Simulation summary

| compound | case | method | remark | base-10 log of the elementary-step rate constant, in s⁻¹, from the adsorbed initial state at 100 °C | base-10 log of the elementary-step rate constant, in s⁻¹, from the adsorbed initial state at 200 °C | base-10 log of the elementary-step rate constant, in s⁻¹, from the adsorbed initial state at 300 °C | base-10 log of the elementary-step rate constant, in s⁻¹, from the adsorbed initial state at 400 °C |
|---|---|---|---|---|---|---|---|
| α-cristobalite SiO2(101) with 4.9 single silanols per nm² | reaction O-GaMe2* + Me2NNH2 → O-GaMe(NHNMe2)* + CH4 (co-reactant's ligand exchange; following O-H* + GaMe3 → O-GaMe2* + CH4; the grafted Ga is bonded to one O and one OH of the surface), 1.63 nm² cell | transition-state theory on r2SCAN+rVV10 | this method missed its lab check on barriers | -2.9 | 0.2 | 2.2 | 3.6 |